Computed values

Within harmonic phonons in HSE06 (as a correction to r2SCAN's), Ba$_{2}$ZnTeO$_{6}$ (R$\bar{3}$m) (element: Ba) is found to have a lowest ω$_{opt}$(Γ) from HSE06 (< 0 if imaginary) of -56 cm-1, a highest Γ-point phonon frequency without LO-TO splitting (HSE06) of 778 cm-1, a lowest phonon frequency at cell-doubling wavevectors (HSE06, negative if imaginary) of -55 cm-1, a HSE06 imaginary soft-mode frequency (most negative value, 0 if none) of -56 cm-1 and a highest HSE06 phonon frequency of 780 cm-1.